BaCa2Mo2O12Sr3 [#160], CB electrons
functional: HSE06 with spin–orbit coupling
Seebeck coefficient (1e+18 cm⁻³ doping, 300 K): -613 μV K⁻¹
Seebeck coefficient (1e+19 cm⁻³ doping, 300 K): -416 μV K⁻¹
Seebeck coefficient (1e+20 cm⁻³ doping, 300 K): -226 μV K⁻¹
Seebeck coefficient (1e+21 cm⁻³ doping, 300 K): -82 μV K⁻¹

Ir2S4Zn [#227], CB electrons
functional: r2SCAN with spin–orbit coupling
remark: The undoped crystal's own electrons and holes change the coefficient by 10 μV/K or more up to 10¹⁸ per cm³ at 900 K, and the second set's often at heavier doping and lower temperature too. Those values hang on the gap, and on giving electrons and holes the same relaxation time. r2SCAN usually makes a gap too narrow. HSE06 gives these bands a gap of 2.13 eV
Seebeck coefficient (1e+18 cm⁻³ doping, 300 K): -577 μV K⁻¹
Seebeck coefficient (1e+19 cm⁻³ doping, 300 K): -380 μV K⁻¹
Seebeck coefficient (1e+20 cm⁻³ doping, 300 K): -196 μV K⁻¹
Seebeck coefficient (1e+21 cm⁻³ doping, 300 K): -79 μV K⁻¹